Compound; System; Functional; Remark; Result
HfO₂/Si(001); "O atom (bonded to 1 Si at 1.63 Å and 1 Hf at 2.08 Å with an angle of 131°; 2.0 Å from the defect's centre; 0.9 Å into the amorphous HfO2 from the interface) at a Si vacancy (charge 0; 0.4 Å into the Si from the interface) in a stack"; HSE06 ΔSCF; "atoms' shifts narrowly missed their lab check; one small model of the interface"; O 1s core-level shift with respect to the mean binding energy in the interior of a-HfO₂ without the defect -0.27 eV
In_6 adsorbed on the (2×1) O/W(110) surface with 0.50 ML O in triply coordinated sites; before reaction with the surface; r2SCAN+rVV10; "this method missed its lab check; a larger cell may hold a lower, longer shape; the flat form isn't level"; E(heaped or upright) − E(flat-lying) 0.34 eV